DFT results

* CuFeSn2O6 [No. 146]: DFT (PBE) maximum local spin moment 3.674 μB